DFT results

orthorhombic Tl2PdS2 in Pbam / DFT-r2SCAN / formation energy from the elements -0.44 eV atom⁻¹
orthorhombic Sc3NiC4 in Immm / BEEF-vdW / formation energy from the elements -0.43 eV atom⁻¹